At the r²SCAN+U level, a (011̄5) slab of CaVO₂ (space group R3̄m) (top layer half a layer of O, then half a layer of V, half a layer of O and Ca) shows an outward displacement of the outermost O atoms relative to the slab centre of -0.25 Å.
At the r²SCAN+rVV10 with HSE06 band edges level, fluorine replacing tellurium in ZnAlSbTe (space group R3m) (under the most favorable growth conditions for the defect) shows a formation energy (charge +1, Fermi level at VBM) of 1.53 eV, a formation energy (charge 0, Fermi level at VBM) of 3.14 eV, a formation energy (charge -1, Fermi level at VBM) of 3.62 eV, a formation energy (charge -2, Fermi level at VBM) of 5.57 eV and a formation energy (charge -3, Fermi level at VBM) of 7.30 eV.
At the r²SCAN with HSE06 band edges level, a vacancy on the ruthenium sublattice in Ru₂HfSi (space group Fm3̄m) (under the most favorable growth conditions for the defect) (remark: further charges may be stable) shows an E_form (EF at midgap) of 0.08 eV.
At the r²SCAN with HSE06 band edges level, antimony replacing germanium in Li₄GeO₄ (space group Cmcm) shows a (+/0) charge transition level above the VBM of 3.71 eV, a (+/0) charge transition level below the CBM of 2.48 eV, a (0/−) charge transition level above the VBM of 4.68 eV and a (0/−) charge transition level below the CBM of 1.51 eV.
According to DFT (r2SCAN), the (010) surface of BiCuW2O8 (space group P-1) (ending in half a plane of BiCu over O, from the bulk band edges) has an ionization potential (IP) of 3.82 eV.
According to hybrid DFT (HSE06), boron replacing silicon complexed with a sodium interstitial defect in quartz (SiO₂) (space group P3₂21) (remark: the host may rearrange around B_Si–Na_i(-2); some electrons of B_Si–Na_i(-2) may be the host's own) has a total spin moment for q = -2 of 0 μ_B.
According to DFT (r2SCAN), a (001) slab of Ag₂RuF₈ (space group C2/m) (top layer AgF₂, then 2 F) has a local moment on the ruthenium atoms nearest the surface of 1.57 μ_B.
According to r²SCAN with HSE06 band edges, a vacancy on the sulfur sublattice in MgZn₄S₅ (space group P3m1) (on the 1a site, fractional coordinates 0, 0, 0.13) has a (2+/0) charge transition level above the VBM of 1.79 eV, a (2+/0) charge transition level below the CBM of 1.66 eV, a (0/−) charge transition level above the VBM of 3.12 eV, a (0/−) charge transition level below the CBM of 0.33 eV, a (−/2−) charge transition level above the VBM of 3.34 eV and a (−/2−) charge transition level below the CBM of 0.11 eV.
According to DFT (r2SCAN), one hafnium and one tellurium atom with their lattice sites swapped in Hf₅Te₄ (space group I4/m) (charge: 0) has an antisite pair formation energy (nearby sites) of 3.88 eV.
According to DFT (r2SCAN), a (111) slab of NaCl-type HoSe (top layer half a layer of Se, then Ho) has an E_vac − EF of 4.36 eV.
At the r²SCAN with HSE06 band edges level, manganese replacing yttrium in YAlO₃ (space group Pnma) shows a number of unpaired spins in charge state +3 of 1, a number of unpaired spins in charge state +1 of 3, a number of unpaired spins in charge state 0 of 4, a number of unpaired spins in charge state -1 of 5 and a number of unpaired spins in charge state -2 of 4.
According to DFT (r2SCAN), a neutral vacancy on the scandium sublattice in wolframite-type ScTaO₄ (Sc-rich growth conditions) has a defect formation energy without geometry optimisation of 16.65 eV and a net moment change of 1 μ_B.
According to DFT (r2SCAN), electron self-trapping in beta-Zn₂P₂O₇ (remark: no self-trapped carrier was found) has a trapping energy of 0.00 eV.
According to DFT (r2SCAN), Ag2CoF6 (space group P42/mnm) has an enthalpy of formation of -1.68 eV atom⁻¹.
According to DFT (r2SCAN), a (010) slab of Cs₃AlO₃ (space group P2₁/c) (top layer Cs, then Cs and O) has an average surface stress (fxx + fyy)/2 (positive in tension) of 0.1 N/m.
According to hybrid DFT (HSE06), a vacancy on the yttrium sublattice in LaYZn₂As₂O₂ (space group P4mm) has a (0/−) charge transition level above the VBM of 0.01 eV, a (0/−) charge transition level below the CBM of 1.56 eV, a (−/2−) charge transition level above the VBM of 0.06 eV, a (−/2−) charge transition level below the CBM of 1.51 eV, a (2−/3−) charge transition level above the VBM of 0.13 eV and a (2−/3−) charge transition level below the CBM of 1.44 eV.